Simulation summary

r2SCAN+U gives Ni2O12Rb2S3 langbeinite (remark: the magnetic order is undecided) a maximum magnetic moment on an individual atom of 1.76 Bohr magnetons, a Js of 0.00 T and a FM stabilisation energy against the most favourable competing order of -2 meV per magnetic atom.
r2SCAN+U gives Ag4Cr3Fe2Na3O16 (space group No. 8) a maximum magnetic moment on an individual atom of 3.78 Bohr magnetons, a Js of 0.03 T and a FM stabilisation energy against the most favourable competing order of -177.2 meV per magnetic atom.
r2SCAN+U+rVV10 predicts that As2Mg9MnO16 (space group No. 166) has a maximum magnetic moment on an individual atom of 2.64 Bohr magnetons, a Js of 0.00 T and a FM stabilisation energy against the most favourable competing order of -1 meV per magnetic atom.
r2SCAN+rVV10 predicts that In2Ni3Se (space group No. 187) (remark: the magnetic order is undecided) has a maximum magnetic moment on an individual atom of 0.05 Bohr magnetons, a Js of 0.02 T, an unsigned degree of spin polarisation at EF of 17 % and a FM stabilisation energy against the most favourable competing order of 0.0 meV per magnetic atom.
r2SCAN+U predicts that VF2 (space group Pmn21) has a maximum magnetic moment on an individual atom of 2.29 Bohr magnetons, a Js of 0.00 T and a FM stabilisation energy against the most favourable competing order of -5 meV per magnetic atom.
r2SCAN predicts that La3Ni2O12Ti2Y (space group No. 2) has a maximum magnetic moment on an individual atom of 1.59 Bohr magnetons, a Js of 0.00 T and a FM stabilisation energy against the most favourable competing order of -83 meV per magnetic atom.
r2SCAN+rVV10 predicts that Ba2MnTe6 (space group No. 38) has a maximum magnetic moment on an individual atom of 4.29 Bohr magnetons, a Js of 0.00 T, an unsigned degree of spin polarisation at EF of 0.00 % and a FM stabilisation energy against the most favourable competing order of -99 meV per magnetic atom.
r2SCAN gives CuO4TlZn2 (space group No. 121) a maximum magnetic moment on an individual atom of 0.22 Bohr magnetons, a Js of 0.00 T, an unsigned degree of spin polarisation at EF of 0.00 % and a FM stabilisation energy against the most favourable competing order of -12.5 meV per magnetic atom.
r2SCAN predicts that FeNi2Pt (space group P4/mmm) has a maximum magnetic moment on an individual atom of 3.36 Bohr magnetons, a Js of 1.27 T, an unsigned degree of spin polarisation at EF of 55 % and a FM stabilisation energy against the most favourable competing order of 89 meV per magnetic atom.
r2SCAN+U predicts that BiFeO3 (space group No. 8) has a maximum magnetic moment on an individual atom of 3.76 Bohr magnetons, a Js of 0.00 T and a FM stabilisation energy against the most favourable competing order of -150 meV per magnetic atom. In experiments on BiFeO3 (R3c), the ordered moment is 3.8 μB (for Fe, approximate) and the saturation magnetisation is 0.0146 T (nanostructure, 300 K, weak ferromagnetism, nanocrystalline film, from hysteresis loop).
r2SCAN gives CoPV (space group No. 216) a maximum magnetic moment on an individual atom of 1.05 Bohr magnetons, a Js of 0.31 T, an unsigned degree of spin polarisation at EF of 100 % and a FM stabilisation energy against the most favourable competing order of 71 meV per magnetic atom.
r2SCAN+U predicts that BMoO3 (space group No. 167) has a maximum magnetic moment on an individual atom of 1.82 Bohr magnetons, a Js of 0.00 T and a FM stabilisation energy against the most favourable competing order of -9 meV per magnetic atom.
r2SCAN+U gives CrLi3O4 (space group No. 13) a maximum magnetic moment on an individual atom of 0.96 Bohr magnetons, a Js of 0.18 T and a FM stabilisation energy against the most favourable competing order of 2 meV per magnetic atom.
r2SCAN+U gives CuO6OsRb2 (space group No. 139) a maximum magnetic moment on an individual atom of 0.71 Bohr magnetons, a Js of 0.00 T and a FM stabilisation energy against the most favourable competing order of -40.1 meV per magnetic atom.
r2SCAN+U predicts that B3O8Ti2 (space group No. 5) has a maximum magnetic moment on an individual atom of 0.63 Bohr magnetons and a Js of 0.00 T.
r2SCAN gives Lu4Ru3Sc (space group No. 123) a maximum magnetic moment on an individual atom of 0.65 Bohr magnetons, a Js of 0.00 T, an unsigned degree of spin polarisation at EF of 0.00 % and a FM stabilisation energy against the most favourable competing order of -7 meV per magnetic atom.
r2SCAN+rVV10 predicts that Y4PtS2 (space group Cmcm) (remark: the magnetic order is undecided) has a maximum magnetic moment on an individual atom of 0.04 Bohr magnetons, a Js of 0.03 T and an unsigned degree of spin polarisation at EF of 6 %.
r2SCAN predicts that Al12Fe7Ga12 (space group No. 200) has a maximum magnetic moment on an individual atom of 0.64 Bohr magnetons, a Js of 0.00 T and a FM stabilisation energy against the most favourable competing order of -2 meV per magnetic atom.
r2SCAN gives TiV10RuSi4 (space group I-42m) (remark: the magnetic order is undecided) a maximum magnetic moment on an individual atom of 0.10 Bohr magnetons, a Js of 0.05 T, an unsigned degree of spin polarisation at EF of 13 % and a FM stabilisation energy against the most favourable competing order of 1 meV per magnetic atom.
r2SCAN+U predicts that Rh4NbV3O16 (space group P1) has a maximum magnetic moment on an individual atom of 0.86 Bohr magnetons and a Js of 0.00 T.
r2SCAN+U gives Ag4Ni2O9Te2 (space group No. 8) a maximum magnetic moment on an individual atom of 1.68 Bohr magnetons, a Js of 0.00 T and a FM stabilisation energy against the most favourable competing order of -6 meV per magnetic atom.
r2SCAN gives Fe2S4Sn (space group No. 111) a maximum magnetic moment on an individual atom of 3.16 Bohr magnetons, a Js of 0.00 T and a FM stabilisation energy against the most favourable competing order of -200 meV per magnetic atom.
r2SCAN gives HfNb (space group No. 221) a maximum magnetic moment on an individual atom of 0.98 Bohr magnetons, a Js of 0.00 T, an unsigned degree of spin polarisation at EF of 0.00 % and a FM stabilisation energy against the most favourable competing order of -24 meV per magnetic atom.
r2SCAN predicts that Gd9Ti6NbO28 (space group R-3m) (remark: the magnetic order is undecided) has a maximum magnetic moment on an individual atom of 6.84 Bohr magnetons, a Js of 0.15 T and a FM stabilisation energy against the most favourable competing order of -3 meV per magnetic atom.